Simulation summary

r2SCAN run on orthorhombic ScHfZn3 (Cmcm) finished: reflectance (450 nm) = 40 %, reflectance (550 nm) = 47 %, reflectance (633 nm) = 54 %, reflectance (650 nm) = 56 %
r2SCAN run on Zr6AlO (R-3) finished: reflectance (450 nm) = 51 %, reflectance (550 nm) = 54 %, reflectance (633 nm) = 56 %, reflectance (650 nm) = 56 %
r2SCAN run on tetragonal BaPd2InSb (P4/nmm) finished: reflectance (450 nm) = 34 %, reflectance (550 nm) = 50 %, reflectance (633 nm) = 63 %, reflectance (650 nm) = 64 %
r2SCAN run on La2ScSnO (P4/mmm) finished: reflectance (450 nm) = 44 %, reflectance (550 nm) = 48 %, reflectance (633 nm) = 45 %, reflectance (650 nm) = 45 %
r²SCAN+rVV10 run on orthorhombic CsYbAlSe3 (Cmcm) finished: reflectance (450 nm) = 15 %, reflectance (550 nm) = 15 %, reflectance (633 nm) = 15 %, reflectance (650 nm) = 15 %
r2SCAN run on tetragonal Mg4Ir2Au (I4/mmm) finished: reflectance (450 nm) = 51 %, reflectance (550 nm) = 51 %, reflectance (633 nm) = 54 %, reflectance (650 nm) = 54 %
r2SCAN run on Ca3Ag8Al (R3m) finished: reflectance (450 nm) = 60 %, reflectance (550 nm) = 70 %, reflectance (633 nm) = 75 %, reflectance (650 nm) = 76 %
r2SCAN run on tetragonal La2ScPt4Ga3 (P-4m2) finished: reflectance (450 nm) = 44 %, reflectance (550 nm) = 47 %, reflectance (633 nm) = 49 %, reflectance (650 nm) = 50 %
r2SCAN run on MgCu2Ga3 (Immm) finished: reflectance (450 nm) = 73 %, reflectance (550 nm) = 75 %, reflectance (633 nm) = 77 %, reflectance (650 nm) = 77 %
r2SCAN run on tetragonal CaMg4Sn2 (P4_2/mnm) finished: reflectance (450 nm) = 61 %, reflectance (550 nm) = 61 %, reflectance (633 nm) = 57 %, reflectance (650 nm) = 57 %
r2SCAN run on monoclinic TiPtZn2 (P2_1/m) finished: reflectance (450 nm) = 44 %, reflectance (550 nm) = 54 %, reflectance (633 nm) = 58 %, reflectance (650 nm) = 58 %
r2SCAN run on FeRh4Ir4 (I4/mmm) finished: reflectance (450 nm) = 75 %, reflectance (550 nm) = 77 %, reflectance (633 nm) = 78 %, reflectance (650 nm) = 78 %